Task: estimate the r2SCAN on HSE06 geometries result for a N–vacancy defect pair (NC–VSi) in 4H-silicon carbide (4H polytype, charge -1, spin 1, on the hexagonal site of C and the quasi-cubic site of Si, about Cs symmetry, nucleus: C with 3 Si at 1.82 to 1.84 Å, with the most spin, mean of 2 alike) (remark: in a test radical the isotropic part was over 25% off the all-electron value).
Answer: ¹³C Fermi contact term a 76.7 MHz and ¹³C anisotropic hyperfine parameter b (A∥ = a + 2b) 24.8 MHz